At the r2SCAN+rVV10 level, the Rh_3 cluster on α-cristobalite SiO2(101) (4.9 NH2/nm²) (unreacted with the surface) (remark: this method missed its lab check; may include a change of the surface itself; rests on an intact structure that is metastable against reacting with the surface; the surface is metastable, as it has a lower form) shows an energy of the heaped or upright form relative to the flat-lying form of -0.23 eV.